Simulation summary

FTbTe (P213), U: 5, valence: 3
functional: r2SCAN+U, with Tb³⁺ and U = 5 eV
band gap with the 4f electrons by r2SCAN+U: 2.63 eV

V3P5 (vanadium phosphide) (Cm)
functional: HSE06
calculated band gap: 0.00 eV